{"compound": "Al2Ba3F12", "space_group": "Pnnm", "method": "r2SCAN", "hole effective mass along the b axis [m_e]": 13}